| crystal | system | functional | remark | ΔEf(C_Ti) vs. CH₄(g) − 2 H₂(g) and solid Ti [eV] | ΔE_seg (this site minus the equivalent site at 4.2 Å depth) [eV] |
|---|---|---|---|---|---|
| Al-terminated γ-TiAl(110) with one Ti atom replaced by C at a depth of 1.3 Å | 4-atom reference cell for Miller indices, C off its nominal site in the optimized geometry | RPBE on rescaled rev-vdW-DF2 geometries | the same calculation in rev-vdW-DF2 missed its lab check on pure metals; metastable, as a structure with a displaced host atom lies lower | 3.18 | 0.28 |